PBEsol gives CrMoCN (space group P3m1) (-2% (0001) biaxial strain) a lattice constant a of 2.914 Å, a lattice constant c of 5.803 Å, a density of 6.770 g/cm³, a mean distance to the nearest neighbour of 1.871 Å, a shortest distance from Cr to its first shell of neighbours of 1.815 Å and a longest distance from Cr to its first shell of neighbours of 1.881 Å.
LAK predicts that ordered Mg0.5Zn0.5Te (space group R3m) has a theoretical smallest direct gap of 1.937 eV.
PBE0@PBE gives RbTlMg2F6 (space group P4/mmm) (with the lattice vectors of RbKMg2F6) a theoretical smallest direct gap of 6.578 eV.
r2SCAN gives Hf2Ta3NbC6 (space group Pm) (-2% biaxial strain in the (001) plane) a density of states within about 0.4 eV of the Fermi level of 0.268 states/eV per atom, an energy relative to the unstrained cell of 18.99 meV/atom and a mean in-plane stress, positive in tension of -13.39 GPa.